Computed values

* NbTi₂Sb (space group No. 123): DFT-HSE06 bulk modulus B0 146 GPa
* Bi₃CoMn₂S₆ (space group No. 12): DFT-r2SCAN (remark: doubtful) bulk modulus B0 73 GPa
* VWGe4 (space group P4/mmm): SevenNet-l3i5 (machine-learned potential) bulk modulus B0 137 GPa
* RuTlF6 (space group R-3m): DFT-PBEsol bulk modulus B0 17 GPa
* ordered Al₂Sn₀.₅Si₀.₅Se (space group No. 82): DFT-HSE06 bulk modulus B0 58 GPa
* W₅NbTa₂ (space group No. 10): DFT-PBEsol bulk modulus B0 276 GPa
* ZnCdMgSe₃ (space group No. 156): DFT-PBEsol bulk modulus B0 53 GPa
* PtSn₃S₈ (space group No. 166): MACE-MPA-0+D3(BJ) (machine-learned potential) bulk modulus B0 44 GPa
* NbTaPtS₄Se₂ (space group No. 8): r²SCAN+D3(BJ) bulk modulus B0 47 GPa
* V2W (space group Fd-3m): DFT-HSE06 bulk modulus B0 265 GPa
* ordered Sn₀.₂₅Si₀.₇₅ (space group No. 8): DFT-PBEsol bulk modulus B0 64 GPa
* Cu₂Ag₅ (space group No. 166): PET-OMat-S (machine-learned potential) bulk modulus B0 97 GPa